## bare WC(0001), ending in W versus amorphous SiO2 with 4.1 OH per nm², initial uptake of HfCl4 with no inhibitor, P_prec = 10 Pa
transition-state theory on r2SCAN+rVV10 (no better than guessing on published processes) results
remark: this method missed its lab check on sticking probabilities; first steps on ideal surfaces, not a film's selectivity; one patch of a glass that a learned potential made; the slab has a lower form; this approach missed its lab check on selectivity; uptake on WC(0001) may be too high
lg of the uptake rate on WC(0001) relative to that on SiO2, at 150 °C: 0.0
lg of the uptake rate on WC(0001) relative to that on SiO2, at 250 °C: 0.0
lg of the uptake rate on WC(0001) relative to that on SiO2, at 350 °C: 0.0